First-principles data

* gaseous SbH2Et, name: ethyldihydridoantimony: binary-encounter-Bethe (BEB) theory on G0W0 levels//ωB97X-D3(BJ) (remark: not checked against measurements) incident electron energy at maximum ionization cross section 62 eV
* gaseous ICl, name: iodine monochloride: binary-encounter-Bethe (BEB) theory on G0W0 levels//ωB97X-D3(BJ) (remark: not checked against measurements) incident electron energy at maximum ionization cross section 60 eV
* gaseous BMe(OH2), name: aqua(methyl)boron: binary-encounter-Bethe (BEB) theory on G0W0 levels//ωB97X-D3(BJ) (remark: not checked against measurements) incident electron energy at maximum ionization cross section 75 eV
* gaseous AlH2(OtBu), name: (tert-butoxo)dihydridoaluminium: binary-encounter-Bethe (BEB) theory on G0W0 levels//ωB97X-D3(BJ) (remark: not checked against measurements) incident electron energy at maximum ionization cross section 73 eV